Simulation summary

According to DFT (PBE), GaAlO3 [R3m] has a V/N of 11.3 A^3/atom.
According to PET-OMAD-S (machine-learned potential), TiWO5 [Pmn21] has a V/N of 13.1 A^3/atom.